DFT results

With HISS, we obtain for Pb<sub>3</sub>Sc<sub>2</sub>Ge (Pm, no. 6) a density of states within about 0.2 eV of the Fermi level of 0.415 states/eV per atom.